DFT results

| Formula | Symmetry | System | Functional | r2SCAN square-wire resistivity ρ (w = 8 nm, T = 300 K, any SOC correction included) [μΩ·cm] |
|---|---|---|---|---|
| SrCuAl₃ | I4mm | spin-orbit: if heavy | r2SCAN | 25.0 |